Crystal & Symmetry & System & Method & Remark & Result \\
\hline
wurtzite zinc(II) oxide & - & Si$_\text{Zn}$-Mg$_\text{Zn}$ pair, charge +2, Cs symmetry, atom: the defect's Mg, with 4 O as neighbours & r2SCAN & further local modes may be missing & single-atom (Einstein) wavenumber (stiffest axis, with all other atoms held) 414 cm-1; single-atom (Einstein) wavenumber (middle axis, with all other atoms held) 399 cm-1; single-atom (Einstein) wavenumber (softest axis, with all other atoms held) 343 cm-1 \\
C interstitial (C_i) near the interface, nitrided SiO$_{2}$ on 4H-SiC polar faces & - & 0.6 Å into the amorphous SiO2 from interface 2, the C face, (000-1), of 4H-SiC against nitrided SiO2, bonded to 1 C + 3 Si at charge +2, bonded to 1 C + 2 Si at charge -4 & r2SCAN & one site in one model; one charge is only metastable; its depth differs with its charge; the same calculation in HSE06 missed its lab check & transition level above valence band of 4H-SiC (+2/+1) -0.11 eV \\
2H-stacked MoS$_{2}$ (P63/mmc) in which bromine substitutes for 2.08% of the sulfur atoms (impurity density 7.7×10²⁰ cm⁻³) & - & 3D bulk layered phase, charge-neutral ordered dopants, undoped r2SCAN+rVV10 cell, 3m dopant site & r2SCAN+rVV10 & not checked against measurements; another form is close in energy, and other methods may prefer it & mean nearest-neighbor distance of Br 2.632 Å; displacement of Br from the lattice site 0.27 Å; magnetic moment per dopant 0.77 μB; mean nearest-neighbor distance of the replaced atom in the undoped host 2.405 Å; mean linear lattice strain if the cell were freed 0.163 %; lattice strain along c if the cell were freed 0.259 % \\
a-InGaZnO (In:Ga:Zn = 1:3:2) & - & In atom (bonded to 6 O at 2.07 to 2.34 Å), quenched, defect-free, sample ID 6 & r2SCAN & such values missed their lab check, which had only other elements; a learned potential made the glass & quadrupole coupling C_Q of ¹¹⁵In 177 MHz; field-gradient asymmetry η 0.84 \\
amorphous In-Zn oxide (In:Zn = 2:1) & - & In atom (bonded to 6 O; 3.96 Å from the defect) at an O vacancy (charge +2; the missing O was bonded to 3 In; nearest metals In at 2.1 Å, In at 2.5 Å, In at 2.8 Å, Zn at 3.0 Å and Zn at 3.3 Å) & r2SCAN & such values missed their lab check, which had only other elements; a learned potential made the glass; includes a lasting rearrangement of the glass & quadrupole coupling C_Q of ¹¹⁵In 305 MHz; field-gradient asymmetry η 0.60 \\
zinc-blende aluminium arsenide & #216 & point defect Cu$_\text{Al}$, ground-state structure at each charge state q & HSE06 & not checked against measurements & lowest principal value of the elastic dipole (positive if it expands the crystal) (charge -1, Fermi level at the valence band top) -4.5 eV; middle principal value of the elastic dipole (positive if it expands the crystal) (charge -1, Fermi level at the valence band top) 0.3 eV; highest principal value of the elastic dipole (positive if it expands the crystal) (charge -1, Fermi level at the valence band top) 0.3 eV \\
Mg substituting for Al at the coincidence interface of Al-terminated θ-CuAl2(001) with TiN(001) & - & substituting for Al 1.0 Å from the interface plane, one solute atom per 0.72 nm², matched at 1:4 surface cells, rotated by 0°, TiN strained by 0.3% and 0.3% & r2SCAN & not checked against measurements; an idealized interface, with no sites tried inside the TiN & segregation energy from a substitutional site in bulk CuAl2 (negative if bound) -0.06 eV \\
pristine (110) surface of rutile SnO$_{2}$ & - & ordered monolayer of the phosphonic acid C6H6F9O3P (R-PO(OH)2 → RPO3H* + H*, R = 1H,1H,2H,2H-perfluorohexyl, H* on a surface anion), 2.33 × 10¹⁴ molecules/cm², 1 per cell & optB88-vdW on rev-vdW-DF2 geometries & this kind of calculation missed its lab check; sensitive to the slab's thickness; such changes were mostly too negative; protons moved, so the layer isn't quite the equation's product & change in work function on coating (the step in the vacuum level, with no band bending) -0.03 eV \\
the reaction AlH2(Me-amd)* → AlH2* + Me-amd* on Cu(111) & - & Me-amd: N,N'-dimethylacetamidinate & optB88-vdW//rev-vdW-DF2 & the same calculation in rev-vdW-DF2 missed its lab check; DFT didn't follow the whole path & activation barrier from the adsorbed reactant 0.65 eV \\
loss of one H atom from adsorbed CH$_{3}$NHCH$_{2}$CH$_{2}$N(CH$_{3}$)CH$_{3}$ to the surface, forming CH$_{3}$N(CH$_{3}$)CH$_{2}$CH$_{2}$NCH$_{3}$* and H*, on Al-terminated Ni$_{2}$Al$_{3}$(10-11) & - & - & harmonic transition-state theory on optB88-vdW//rev-vdW-DF2 & the same calculation in rev-vdW-DF2 missed its lab check on barriers & log10 of the forward rate constant in s⁻¹ (200 °C) 8.4; log10 of the forward rate constant in s⁻¹ (300 °C) 9.2; log10 of the forward rate constant in s⁻¹ (400 °C) 9.8; log10 of the backward rate constant in s⁻¹ (300 °C, per site at unit coverages) 0.3; log10 of the reaction probability per collision from the gas (300 °C) 0.0 \\
titanium disilicide & #63 & freestanding 0.8-nm-thick (110)-oriented thin film, 14 atomic planes, both surfaces truncated at the Si plane 0.40 Å above the next Si plane, current in the [001] direction at 300 K & PBEsol on rescaled r2SCAN geometries & not checked against measurements & ballistic conductance per width 4.74 G₀/nm; ballistic conductance per cross-sectional area 0.464 ×10¹⁵ S/m²; ratio to the bulk's ballistic conductance per area 1.21; ratio to the bulk's conductivity (at the same constant relaxation time) 0.717 \\
(Al, V) co-doped monoclinic ZrO$_{2}$ (P21/c) with 3.12% Al and 3.12% V on the cation sites & - & no applied stress, one SQS realization with cell contents Zr$_{30}$AlVO$_{64}$ & PBEsol & - & mean static permittivity (at fixed strain) 21.6; lowest principal static permittivity (at fixed strain) 17.6; middle principal static permittivity (at fixed strain) 22.5; highest principal static permittivity (at fixed strain) 24.6 \\
reaction Rh(CH2CHCHCH2)(Cp)* → Rh(Cp)* + CH2CHCHCH2* on Rh(211) precovered with 7.9 NH per nm² & - & simulation cell of 1.78 nm² in the surface plane & rev-vdW-DF2 & - & Rh-C distance in the transition state (breaking bond) 2.83 Å; magnitude of the transition state's imaginary frequency (rigid slab) 108 cm-1; net Bader charge on the adsorbate in the transition state -0.40 e; zero-point correction to the forward barrier -0.12 eV \\
a single Sb adatom on bare GaAs(110) & - & - & r2SCAN+rVV10 & this method missed its lab check on barriers & hopping diffusion barrier in the easiest direction 0.416 eV; hopping diffusion barrier in the second easiest direction 1.199 eV \\
magnesia & #225 & Ga$_\text{Mg}$-B$_\text{Mg}$ pair, q = 0 & r2SCAN & - & Bader charge of O (mean over 2 atoms 3.3 Å from the defect's centre) -1.56 e; Bader charge of O (one atom 3.6 Å from the defect's centre) -1.64 e; Bader charge of O (one atom 3.7 Å from the defect's centre) -1.64 e \\
a-InGaZnO (In:Ga:Zn = 1:1:2) & - & nearest metal to an H on metal at interstitial H (charge -1) & LAK on r2SCAN geometries & such values missed their lab check; a learned potential made the glass; some sites include a lasting rearrangement of the glass; most sites probably have a lower form & size of the quadrupole coupling C_Q of ⁷¹Ga (mean over 9 sites where that is Ga) 17.6 MHz; size of the quadrupole coupling C_Q of ⁷¹Ga (lowest of 9 sites where that is Ga) 15.7 MHz; size of the quadrupole coupling C_Q of ⁷¹Ga (highest of 9 sites where that is Ga) 22.4 MHz; scatter (1σ) of the size of the quadrupole coupling C_Q of ⁷¹Ga (over 9 sites where that is Ga) 2.2 MHz; size of the quadrupole coupling C_Q of ⁷¹Ga (mean over the 4 sites where it's bonded to 3 O and 1 H) 17.2 MHz; size of the quadrupole coupling C_Q of ⁷¹Ga (mean over the 4 sites where it's bonded to 4 O and 1 H) 16.9 MHz \\
AlTa$_{2}$C & #194 & Pd hopping between interstitial positions & optB86b-vdW on r2SCAN geometries & not checked against measurements & migration barrier (within the (001) plane) 0.62 eV; solution energy at the highest saddle (against bulk Pd) 0.94 eV \\
YAG (yttrium aluminum garnet) & #230 & point defect Li$_\text{Y}$ & DD-RSH-CAM & - & distance from the Li atom to its nearest neighbour, O (charge +1) 1.91 Å; displacement of the Li atom from the lattice site (charge +1) 0.89 Å; distance from the Li atom to its nearest neighbour, O (charge 0) 1.95 Å; displacement of the Li atom from the lattice site (charge 0) 0.84 Å; distance from the Li atom to its nearest neighbour, O (charge -1) 1.98 Å; displacement of the Li atom from the lattice site (charge -1) 0.70 Å \\
AlH(CH$_{3}$)$_{2}$* dissociation into Al(CH$_{3}$)$_{2}$* and H* on Al-terminated Al$_{3}$Ta(110) with 17.9 preadsorbed Ta atoms per nm² & - & simulation cell of 1.4 nm² in the surface plane & rev-vdW-DF2 & - & Al-H distance in the transition state (breaking bond) 2.07 Å; magnitude of the transition state's imaginary frequency (rigid slab) 345 cm-1; net Bader charge on the adsorbate in the transition state -0.55 e; zero-point correction to the forward barrier -0.04 eV \\
the aqueous cleavage of the Si-Si bond of Si(SiH3)(OH)2-SiH3 (a cluster model of silicon) by water & - & no further explicit waters, etchant at 1 mol/L, direct path with no adduct & ωB97M-V/SMD//B3LYP-D4 & this method missed its lab check & Gibbs energy barrier at 25 °C (largest rise from the reactants or any minimum reached first) 134.9 kJ/mol; log10 of the Eyring rate per bond in s⁻¹ (25 °C, in pure water) -10.8 \\
wurtzite aluminium nitride & - & point defect Cr$_\text{Al}$, charge +2, spin 1/2, about Cs symmetry, nucleus: Al with 4 N at 1.87 to 1.97 Å, 3.12 Å from the atom with the most spin, mean of 2 alike & HSE06 & the isotropic part lacks core polarization & isotropic ²⁷Al hyperfine coupling a 10.3 MHz; axial ²⁷Al hyperfine coupling b (A∥ = a + 2b) 1.44 MHz \\
TiAlN2 & I41/amd & Ta migration by the interstitial mechanism, an ordered alloy & RPBE on r2SCAN geometries & not checked against measurements; a lower path may be missing & migration barrier (in all three dimensions) 3.38 eV; solution energy at the highest saddle (against bulk Ta) 11.52 eV \\
aqueous cleavage of the Si-O bond of Si(OSi(OH)3)2(OH)-OSi(OH)3 (a cluster model of SiO2) by H3PO4 & - & explicit solvation by 3 further H2O, 1 mol dm⁻³ etchant, by an associative mechanism & ωB97M-V/C-PCM//B3LYP-D4 & this method missed its lab check; the change with temperature is unreliable & log10 of the Eyring rate per bond in s⁻¹ (80 °C, 1 mol/L of etchant) 0.4; log10 of the Eyring rate per bond in s⁻¹ (160 °C, 1 mol/L of etchant) 0.2 \\
GeAsSe & #52 & point defect Bi$_\text{Se}$ & HSE06 & - & distance from the Bi atom to its nearest neighbour, Ge (charge +1) 2.75 Å; displacement of the Bi atom from the lattice site (charge +1) 0.73 Å; distance from the Bi atom to its nearest neighbour, Ge (charge 0) 2.68 Å; displacement of the Bi atom from the lattice site (charge 0) 0.46 Å; distance from the Bi atom to its nearest neighbour, Ge (charge -1) 2.64 Å; displacement of the Bi atom from the lattice site (charge -1) 0.42 Å \\
single-layer AlInSSe$_{2}$ with the α-In$_{2}$Se$_{3}$ structure, layer sequence Se–Al–S–In–Se from the bottom & - & coherent polarization reversal at fixed lattice, polar form having its fourfold metal below & LDA & not checked against measurements & switching barrier (from the polar form) 239.57 meV per 5-atom cell; switching barrier (back from the reversed form) 74.86 meV per 5-atom cell \\
Ru(Me-amd)2(CO)2 adsorbed on Ru(10-15) precovered with 23.6 B per nm² & - & 1.69 nm² cell, Me-amd: N,N'-dimethylacetamidinate & rev-vdW-DF2 & this method missed its lab check on clean surfaces; the search may have missed a lower arrangement of the layer & adsorption energy (negative if bound) -3.52 eV \\
hafnium dioxide & - & primary knock-on hafnium atom, m-phase baddeleyite, axes a < b < c, monoclinic angle 99°, bound to 7 O, 192-atom cell, 0 K, struck atom sent about 3° off [010], 38° away from pointing at a bonded neighbour, with an impact parameter of 1.3 Å relative to the O atom 1.6 Å in front & r2SCAN molecular dynamics & - & farthest excursion of the struck atom (after a recoil of 11.9 eV) 1.55 Å; farthest excursion of the struck atom (after a recoil of 14.3 eV) 2.32 Å; farthest excursion of the struck atom (after a recoil of 17.2 eV) 2.57 Å; farthest excursion of the struck atom (after a recoil of 20.6 eV) 2.80 Å; farthest excursion of the struck atom (after a recoil of 24.8 eV) 3.03 Å; farthest excursion of the struck atom (after a recoil of 29.7 eV) 3.26 Å \\
AlSc & #221 & vacancy-assisted Sb migration, on the Sc sublattice, in a pair with one Sc vacancy & RPBE on r2SCAN geometries & not checked against measurements; the whole cell distorts, so it may depend on the cell's size; an upper bound; activation energies built on it missed their lab check & migration barrier (in all three dimensions) 1.27 eV; top of the highest hop in which the guest moves (above the lowest guest-vacancy pair) 1.04 eV \\
gas-phase dissociation ZnMePh → ZnMe + Ph & - & - & CCSD(T)//ωB97X-D3(BJ) & not checked against measurements & bond dissociation energy at 0 K 3.76 eV \\
a-In-Ga-O (cation ratio In:Ga = 1:5) & - & In atom (bonded to 6 O; 3.92 Å from the defect) at an O vacancy (charge +2; the missing O was bonded to 3 Ga; nearest metals Ga at 2.1 Å, Ga at 2.3 Å, Ga at 2.7 Å, Ga at 2.7 Å and Ga at 3.8 Å) & r2SCAN & not checked against measurements; a learned potential made the glass; without the cell's charged background, about 0.2 eV higher per unit of positive charge; with the core hole its sign may differ & initial-state In 1s binding-energy shift (relative to its element's mean in the defect-free film) -0.20 eV; initial-state In 1s binding-energy shift (relative to the same atom without the defect) 0.46 eV \\
reactant-side complex on the gas-phase abstraction pathway from Ga(C$_{2}$H$_{5}$)$_{3}$ + O to Ga(CH$_{3}$CH)(C$_{2}$H$_{5}$)$_{2}$ + OH & - & spin multiplicity 3 & PBE0-D3(BJ)//ωB97X-D3(BJ) & not checked against measurements & enthalpy at 298 K relative to the separated reactants -154.3 kJ/mol \\
(V_O + Cl) near the interface of amorphous Al$_{2}$O$_{3}$ with overlying orthorhombic Hf$_{0.5}$Zr$_{0.5}$O$_{2}$(100) & - & a-Al$_{2}$O$_{3}$ side of interface 1, d = 0.7 Å & r2SCAN & one site in one model; a lower structure may be missing; not checked against measurements & passivation reaction energy (negative if exothermic) exchanging atoms with Cl2 molecules (Fermi level at mid-gap of orthorhombic Hf0.5Zr0.5O2) -0.40 eV; passivation reaction energy (negative if exothermic) from HCl, releasing 1/2 H2 (Fermi level at mid-gap of orthorhombic Hf0.5Zr0.5O2) 0.57 eV \\